compound	system	functional	remark	spin-up minus spin-down s-electron count in the atomic PAW sphere [electrons]
non-crystalline InGaZnO₄	H atom (neighbours Zn at 1.70 Å (which has 4 O), Zn at 1.86 Å (4 O); nearest O at 2.69 and 2.71 Å) at an O vacancy holding one H (charge 0; as H on metal; the missing O was bonded to 1 In, 1 Ga and 2 Zn; nearest metals Zn at 2.0 Å, Zn at 2.0 Å, Ga at 2.5 Å, In at 2.6 Å and Ga at 3.3 Å)	r²SCAN	a learned potential made the glass; this form is never the stable one in HSE06	0.002